Calculated properties

According to DFT-r2SCAN, BaYCuS3 in Cmcm has a total (electronic + ionic) dielectric constant of 14.1.

At the DFT (LDA) level, BSi2P in I-42d (-1.2% uniaxial strain along [100]) shows a V/N of 14.8 Å3/atom.

At the r2SCAN+rVV10 level, TaNi6Cu in P-6m2 shows a formation energy per atom of -0.10 eV/atom.

At the DFT-HSE06 level, Li2HgSiS3Te in Cm shows a formation energy per atom of -0.85 eV/atom.